First-principles data

According to rev-vdW-DF2, cyclo[CCCHCHCHCH]* + * → cyclo[CCCCHCHCH]* + H* over Ir(111) (remark: not checked against measurements) has a reaction energy with each species adsorbed separately of 0.63 eV.

According to rev-vdW-DF2, the reaction Ru(PhEt)* → Ru(cyclo[C(CHCH3)CHCHCHCHCH])* + H* on Ru(0001) (PhEt: ethylbenzene) (remark: this method puts whole depositions too far uphill) has a reaction energy with each species adsorbed separately of -0.55 eV.

At the ωB97M-V//r²SCAN+rVV10 level, the reaction O-[C3H9Si]* + MoO2Cl2 → O-MoOCl2(O[C3H9Si])* at a full inhibitor layer of (dimethylamino)trimethylsilane (bound by SiMe3(NMe2) + H* → SiC3H9* + C2H7N; 2.7 per nm²), less one molecule per cell, on amorphous Al2O3 with 7.2 OH/nm² (surface cell area 1.11 nm²) (remark: not checked against measurements; one patch of a glass that a learned potential made; the slab has a lower form) shows a final-state energy with products adsorbed, relative to reactants at infinite separation of -1.32 eV.

At the optB88-vdW//rev-vdW-DF2 level, the reaction AlH(CH3)2F* + RhF5* → Al(CH3)2F* + RhHF5* on the Al/Rh-terminated RhAl(110) surface (remark: this method puts whole depositions too far uphill; a pose with a barely broken bond is lower; the surface itself rearranges) shows a reaction energy with each species adsorbed separately of 1.46 eV.

According to RPBE//rev-vdW-DF2, Al(CH3)Br dissociation into AlBr and CH3 on the Al-terminated (110) surface of γ-TiAl (remark: this method puts whole depositions too far uphill) has a reaction energy with each species adsorbed separately of 0.29 eV.

At the optB88-vdW//rev-vdW-DF2 level, the dissociation of adsorbed Rh(CH2CHCH2)3 into adsorbed Rh(CH2CHCH2)2(CH2CHCH) and H on Rh(111) (remark: this method puts whole depositions too far uphill) shows a reaction energy with each species adsorbed separately of -2.21 eV.

According to optB88-vdW//rev-vdW-DF2, the conversion of adsorbed CH3C(N)CHO and adsorbed oxygen into adsorbed CH3C(N)CO and adsorbed OH on Cu(111) (remark: not checked against measurements) has a reaction energy with each species adsorbed separately of 0.16 eV.

According to rev-vdW-DF2, the bimolecular surface reaction of MoO2I2 and Si(CH3)3 adsorbates to MoO2I and SiI(CH3)3 adsorbates on the (110) face of molybdenum (remark: this method puts whole depositions too far uphill; a bond is so stretched that an adsorbate may be little more than its pieces) has a reaction energy with each species adsorbed separately of 1.47 eV.

According to optB88-vdW//r²SCAN+rVV10, the reaction Mo(CO)6 → Mo(CO)5* + CO on dehydrated surface of amorphous SiO2 bearing strained, exposed Si centers and 1.4 free OH groups per square nanometer (surface cell area 1.45 nm²) (remark: not checked against measurements; one patch of a glass that a learned potential made; the slab has a lower form) has a final-state energy with products adsorbed, relative to reactants at infinite separation of 0.03 eV, a reaction energy including product desorption, relative to the separated reactants of 0.40 eV and an energy required to desorb the gaseous product of 0.37 eV.

At the optB88-vdW//rev-vdW-DF2 level, the reaction TiF4* + SiI3* → TiF3* + SiFI3* on Si-terminated C49-TiSi2(021) (axes a < c < b) (remark: this method puts whole depositions too far uphill; the surface itself rearranges; an adsorbate has partly split) shows a reaction energy with each species adsorbed separately of -0.05 eV.

According to optB88-vdW//r²SCAN+rVV10, the reaction AlMe2(OiPr) → AlMe2* + OiPr* (AlMe2(OiPr) = isopropoxodimethylaluminium) on bare TiN(100) (1.16 nm² cell) (remark: not checked against measurements; a structure isn't fully relaxed) has a final-state energy with products adsorbed, relative to reactants at infinite separation of -1.20 eV.

At the optB88-vdW//rev-vdW-DF2 level, the elementary step AlI2* → AlI* + I* at the Al/Ni-terminated (110) surface of NiAl (remark: this method puts whole depositions too far uphill) shows a reaction energy with each species adsorbed separately of -0.03 eV.

According to RPBE//r²SCAN+rVV10, the etch step *AlCl + *Cl → AlCl2(g) (the Al is an adatom, and takes Cl from the terrace) on RuAl(110) with 4.0 Cl per nm² on its terrace (1.00 nm² cell) (remark: not checked against measurements; its electronic state is in doubt; r2SCAN+rVV10's magnetism here may be an artefact) has a ΔE_rxn before desorption of the products of 0.04 eV and a ΔE_rxn with the product adsorbed in its lowest-energy form found of 0.06 eV.

According to ωB97M-V//r²SCAN+rVV10, the reaction Si-H* + B2H6 → Si-B2H5* + H2 (ligand exchange on a hydrogen-ended surface) on Si(100) (2×1) surface with two H per dimer, one on each dimer atom (1.18 nm² supercell) (remark: not checked against measurements; other bonds change too) has an E_rxn (separated products vs. separated reactants) of 0.03 eV, an energy change from separated reactants to products still adsorbed on the surface of -0.02 eV and an energy of desorption of the gaseous product of 0.05 eV.

According to optB88-vdW//r²SCAN+rVV10, the reaction Mo(C6H6)2 → C12H11Mo* + H* (by C-H scission) on pristine Co(0001) (surface cell area 0.84 nm²) (remark: not checked against measurements; a structure isn't fully relaxed) has an energy of the adsorbed products relative to the separated reactants, with surface annealing of -1.62 eV.

At the rev-vdW-DF2//r²SCAN+rVV10 level, the etch step (*Br)2(*O)2HfBr2 → the surface without it + HfBr4(g) (HfBr4 leaving; once the site has reacted with 4 HBr) on clean surface of amorphous HfO2 (1.19 nm² supercell) (remark: not checked against measurements; one patch of a glass that a learned potential made; other bonds change too) shows an overall reaction energy to the desorbed products of 1.81 eV and a ΔE_des of the gaseous product of 1.61 eV.

According to optB88-vdW//r²SCAN+rVV10, the reaction HfCp2Me2 → Hf(C5H5)2Me* + Me* (HfCp2Me2 = bis(cyclopentadienyl)dimethylhafnium) at a full inhibitor layer of trimethoxy(propyl)silane (bound by Si(nPr)(OMe)3 → SiC5H13O2* + CH2O* + ½ H2; 2.0 per nm²), less one molecule per cell, on pristine W(110) (surface cell area 1.48 nm²) (remark: not checked against measurements; the reference layer relaxed to a lower form) has a final-state energy with products adsorbed, relative to reactants at infinite separation of -0.66 eV.

According to RPBE//rev-vdW-DF2, the elementary step Al(CH3)2ClF* → Al(CH3)2Cl* + F* at the Al/Ir-terminated (110) surface of IrAl (remark: this method puts whole depositions too far uphill) has a reaction energy with each species adsorbed separately of 0.12 eV.

According to optB88-vdW//rev-vdW-DF2, *SiClF → *SiF + *Cl on CoSi2(111) (Si-terminated) (remark: not checked against measurements) has a reaction energy with each species adsorbed separately of 0.26 eV.

According to optB88-vdW//rev-vdW-DF2, the surface reaction MoNBr3(ads) + H(ads) → MoNBr2(ads) + HBr(ads) on Mo/N-terminated β-Mo2N(001) (remark: this method puts whole depositions too far uphill) has a reaction energy with each species adsorbed separately of 2.11 eV.

At the HSE06-D3(BJ)//r²SCAN+rVV10 level, the ligand transfer F* + AlCl(CH3)2 → Cl* + AlF(CH3)2, which hands Cl to a top Zr atom (originally bonded to 5 F and 3 O) on fluorinated m-ZrO2(-111) with 18.0 F/nm² (1.33 nm² supercell) (remark: not checked against measurements; other bonds change too; the product has a lower form; the starting site has a lower form; the surface is metastable, as it has a lower form) shows a reaction energy at infinite separation of both reactants and products of 0.89 eV and a ΔE_des of the gaseous product of 2.36 eV.

According to RPBE//rev-vdW-DF2, SiH(ads) → H(ads) + Si(ads) on PtSi(011) (Si termination, cell axes b < a < c) (remark: not checked against measurements) has a reaction energy with each species adsorbed separately of -0.44 eV.

According to rev-vdW-DF2 on r²SCAN+rVV10 geometries, the reaction B-N + H2 → B-H + H-N of one molecule with one B-N bond in SiBCN (amorphous, 8 at% H, model formula Si28B24N54C8H10) (at one reaction site screened for a low transition-state energy, with a 1.46 Å bond, first shell of attacked B: 1 N and 2 C, of leaving N: 1 B and 2 Si at 98° and 130° from that bond) (remark: the same calculation in r2SCAN+rVV10 missed its lab check on reaction energies; the glass is a bond-switching model; this glass's gap and easiest reactions may be those of defects; the attacked bond doesn't fully break) has a product-state energy with the free molecule plus empty glass as the zero of energy (negative = more stable) of -0.57 eV.